hybrid DFT (HSE06) run on alpha-AlKH4 finished: calculated lowest direct bandgap = 6.22 eV